{"compound": "monoclinic hafnia", "space_group": "P21/c, #14", "system": "N_O-F_i associate", "method": "DFT-HSE06", "remark": "N_O–F_i(0) can rearrange into a lower defect; N_O–F_i can rearrange into a lower defect; F_i can rearrange into a lower defect", "binding energy of the complex (energy released on pairing) for N_O^+1 + F_i^-1 ⇌ (N_O-F_i)^0 [eV]": 1.48}
{"compound": "monoclinic ZrO2", "space_group": "P21/c", "system": "Hf on Zr's site next to Nb on Zr's site", "method": "DFT-r2SCAN", "binding energy of the complex (energy released on pairing) for Hf_Zr^0 + Nb_Zr^+1 ⇌ (Hf_Zr-Nb_Zr)^+1 [eV]": 0.01, "binding energy of the complex (energy released on pairing) for Hf_Zr^0 + Nb_Zr^0 ⇌ (Hf_Zr-Nb_Zr)^0 [eV]": 0.00, "binding energy of the complex (energy released on pairing) for Hf_Zr^0 + Nb_Zr^-1 ⇌ (Hf_Zr-Nb_Zr)^-1 [eV]": 0.01}
{"compound": "α-aluminum oxide", "space_group": "R-3c, #167", "system": "C_O-Si_Al associate", "method": "DFT-HSE06", "remark": "some electrons of Si_Al(-3) may be the host's own", "binding energy of the complex (energy released on pairing) for Fermi level at the conduction band minimum [eV]": 0.47}